Computed values

Compound & Space group & System & Functional & Remark & Result \\
\hline
Ba2SnI6 & C2/m & - & rVV10 & - & lowest zone-centre optic mode frequency (negative when imaginary) 14.40 cm-1 \\
F & R-3m & at 3 GPa & PBEsol+D3 & - & lowest zone-centre optic mode frequency (negative when imaginary) 58.71 cm-1 \\
rhombohedral Zr$_2$PdAl$_3$ & #166 & - & MACE-MPA-0 (machine-learned potential) & - & lowest zone-centre optic mode frequency (negative when imaginary) 97.08 cm-1 \\
monoclinic Al$_2$PSb & #12 & - & GGA-PBEsol & - & lowest zone-centre optic mode frequency (negative when imaginary) 109.3 cm-1 \\
tetragonal TaSiP & #129 & - & HSE03 & - & lowest zone-centre optic mode frequency (negative when imaginary) 101.8 cm-1 \\
monoclinic In$_2$C$_3$ & #12 & - & r²SCAN & - & lowest zone-centre optic mode frequency (negative when imaginary) -83.06 cm-1 \\
rhombohedral potassium peroxydicarbonate & #167 & - & GGA-PBEsol & - & lowest zone-centre optic mode frequency (negative when imaginary) 60.37 cm-1 \\
Mg2ZnCu3 & R-3m & - & GGA-PBEsol & - & lowest zone-centre optic mode frequency (negative when imaginary) 107.0 cm-1; ρ$_{ph}$(300 K) in the ab plane 5.201 μΩ-cm; c-axis resistivity due to electron-phonon scattering at 300 K 4.001 μΩ-cm; EPC constant λ 0.241; electronic MFP λ$_e$ (T = 300 K) 19.71 nm \\
orthorhombic Cd$_2$PtO$_4$ & #55 & - & MACE-MPA-0 (machine-learned potential) & - & lowest zone-centre optic mode frequency (negative when imaginary) 64.28 cm-1 \\
trigonal RbHgGaF$_6$ & #149 & - & N12 & - & lowest zone-centre optic mode frequency (negative when imaginary) 50.23 cm-1 \\
SrAlGaB2O7 & R3 & - & MACE-MPA-0 (machine-learned potential) & - & lowest zone-centre optic mode frequency (negative when imaginary) 34.98 cm-1 \\
triclinic Pt$_{10}$SnGe & #2 & - & MACE-MPA-0 (machine-learned potential) & - & lowest zone-centre optic mode frequency (negative when imaginary) 27.84 cm-1 \\
InAl2GaBAs5 & Cm & - & MACE-MPA-0 (machine-learned potential) & - & lowest zone-centre optic mode frequency (negative when imaginary) 50.39 cm-1 \\
tetragonal HfRh$_2$Pt & #123 & - & MACE-MPA-0 (machine-learned potential) & - & lowest zone-centre optic mode frequency (negative when imaginary) 108.3 cm-1 \\
monoclinic WMo$_2$S$_4$Te$_2$ & #8 & -1% uniaxial strain parallel to [010] & rVV10 & - & lowest zone-centre optic mode frequency (negative when imaginary) 84.51 cm-1 \\
rhombohedral NiCuAl$_2$ & #160 & - & EAM (force field) & doubtful: it relaxed to a cell whose proportions differ from the given one's by over 8% & lowest zone-centre optic mode frequency (negative when imaginary) 64.64 cm-1 \\
monoclinic InGaPSb & #11 & - & GGA-PBEsol & - & lowest zone-centre optic mode frequency (negative when imaginary) 19.25 cm-1 \\
monoclinic ZrTiTe$_4$ & #12 & +2.4% uniaxial strain parallel to [100] & rVV10 & - & lowest zone-centre optic mode frequency (negative when imaginary) 49.53 cm-1 \\
rhombohedral GeBiTe$_3$ & #148 & +3% uniaxial strain parallel to [1$\bar{1}$00] & PET-OMat-S+D3(BJ) (machine-learned potential) & - & lowest zone-centre optic mode frequency (negative when imaginary) 27.66 cm-1 \\
trigonal Cu$_2$ZrP$_2$ & #164 & +3% uniaxial strain parallel to [0001] & HSE & - & lowest zone-centre optic mode frequency (negative when imaginary) 110.6 cm-1 \\
In4SSe3Te2 & R3m & - & r²SCAN+D3(BJ) & - & lowest zone-centre optic mode frequency (negative when imaginary) -62.26 cm-1 \\
InAl3Sb4 & P3m1 & - & GGA-PBEsol & - & lowest zone-centre optic mode frequency (negative when imaginary) 31.29 cm-1 \\
monoclinic CaHfSiO$_5$ & #15 & - & GGA-PBEsol & - & lowest zone-centre optic mode frequency (negative when imaginary) -58.29 cm-1; ⟨ε$_∞$⟩ 3.616; direction-averaged n(0) 1.902 \\
monoclinic Mg$_6$Hf$_2$ZrIn$_3$ & #12 & at 6 GPa & r²SCAN & - & lowest zone-centre optic mode frequency (negative when imaginary) 83.19 cm-1 \\